Calculated properties

Compound, Case, Functional, Remark, Dissociation energy at 0 K [eV]
gas-phase dissociation TaCpCl4 → TaCpCl3 + Cl, -, B2GP-PLYP-D3(BJ)//ωB97X-D3(BJ), not checked against measurements, 3.45
the gas-phase dissociation ZrClBr3 → ZrBr3 + Cl, -, ωB97M-V//ωB97X-D3(BJ), not checked against measurements, 4.83
gas-phase dissociation BF3(PMe3) → BF2(PMe3) + F, -, r2SCAN-D4//ωB97X-D3(BJ), not checked against measurements, 6.74
gas-phase dissociation CrO2HEt → CrO2Et + H, -, ωB97M-V//ωB97X-D3(BJ), "not checked against measurements; unsure, as CCSD(T) disagrees; the double hybrid and the other functionals disagree", 2.06
the gas-phase dissociation MoOI2 → MoI2 + O, -, ωB97M-V//ωB97X-D3(BJ), not checked against measurements, 6.44
gas-phase dissociation Ti(NEtMe) → Ti + NEtMe, -, ωB97M-V//ωB97X-D3(BJ), not checked against measurements; a ground state's spin is unsure, 2.65
gas-phase dissociation TaF4(NHMe) → TaF3(NHMe) + F, -, B2GP-PLYP-D3(BJ)//ωB97X-D3(BJ), not checked against measurements, 6.31
splitting of a free MoOBr2 molecule into neutral MoOBr and Br fragments, -, r2SCAN-D4//ωB97X-D3(BJ), not checked against measurements, 3.88
splitting of a free ReO2Cl molecule into neutral ReOCl and O fragments, -, ωB97M-V//ωB97X-D3(BJ), not checked against measurements, 6.59
gas-phase fragmentation of Rh(SiH3) into atomic rhodium and SiH3, -, B2GP-PLYP-D3(BJ)//ωB97X-D3(BJ), not checked against measurements; a ground state's spin is unsure; an atom's spin-orbit lowering may be too small, 2.83
gas-phase dissociation Ru(allyl)Br(CO)3 → Ru(allyl)(CO)3 + Br, -, B2GP-PLYP-D3(BJ)//ωB97X-D3(BJ), not checked against measurements, 3.02
splitting of a free GeHCl molecule into neutral GeCl and H fragments, -, B2GP-PLYP-D3(BJ)//ωB97X-D3(BJ), not checked against measurements, 2.70
gas-phase dissociation InH2(tBu) → InH2 + tBu, -, r2SCAN-D4//ωB97X-D3(BJ), not checked against measurements, 1.88
the gas-phase dissociation AlCl3(PH3) → AlCl3 + PH3, -, PBE0-D3(BJ)//ωB97X-D3(BJ), not checked against measurements, 0.87
gas-phase dissociation MgCl(NMe2) → Mg(NMe2) + Cl, -, ωB97M-V//ωB97X-D3(BJ), not checked against measurements, 4.91
gas-phase dissociation HfEt(NMe2) → Hf(NMe2) + C2H5, -, ωB97M-V//ωB97X-D3(BJ), not checked against measurements; the spin-orbit correction may lower a closed shell slightly too much, 2.77
SnF + OH dissociation channel of the isolated SnF(OH) molecule, -, PBE0-D3(BJ)//ωB97X-D3(BJ), not checked against measurements, 4.00
the gas-phase dissociation 2-C5F8 → CF3CCCF2CF2 + F, parent molecule: octafluoro-2-pentyne, ωB97M-V//ωB97X-D3(BJ), not checked against measurements, 5.35
gas-phase dissociation WCp(NO) → W(NO) + Cp, -, B2GP-PLYP-D3(BJ)//ωB97X-D3(BJ), not checked against measurements; a ground state's spin is unsure, 4.57
gas-phase dissociation HfF(NMe2)2 → Hf(NMe2)2 + F, -, r2SCAN-D4//ωB97X-D3(BJ), not checked against measurements, 7.13
splitting of a free CBr2I molecule into neutral CBr2 and I fragments, -, ωB97M-V//ωB97X-D3(BJ), not checked against measurements, 1.64
gas-phase dissociation ZrCpBr2 → ZrBr2 + Cp, -, B2GP-PLYP-D3(BJ)//ωB97X-D3(BJ), not checked against measurements, 4.96
splitting of a free COI2 molecule into neutral CI2 and O fragments, -, CCSD(T)//ωB97X-D3(BJ), not checked against measurements, 7.22
gas-phase dissociation Zr(OEt)2 → Zr(OEt) + OEt, -, PBE0-D3(BJ)//ωB97X-D3(BJ), not checked against measurements; a ground state's spin is unsure; a structure keeps a stray imaginary mode, 4.86